DFT results

Q: What does HISS give for the point defect Os_Hf in monoclinic HfO2 (net magnetization 1 μB (q = -1), 0 μB (q = -2)) (remark: such values missed their lab check)?
A: The vertical PL energy, conduction band electron captured by the defect at q = -1 is 0.16 eV and the vertical optical ionization energy, electron to the conduction band, initial charge state -2 is 2.36 eV.